Calculated properties

Compound & Space group & Case & Theory & Remark & ¹³C hyperfine A-tensor eigenvalue closest to zero [MHz] & Principal ¹³C hyperfine coupling constant of intermediate magnitude [MHz] & Largest-magnitude principal value of the ¹³C hyperfine tensor [MHz] & Core spin-polarisation contribution to the ¹³C Fermi contact term [MHz] \\
\hline
4H-SiC & P63mc & vacancy of C next to a vacancy of Si, 4H polytype, charge 0, spin 1, on the hexagonal site of Si and the quasi-cubic site of C, about Cs symmetry, nucleus: C with 4 Si at 1.88 to 1.90 Å, 2.98 Å from the atom with the most spin & hybrid DFT (HSE06) & the ground state is unsure & 6.26 & 6.33 & 11.0 & -1.44 \\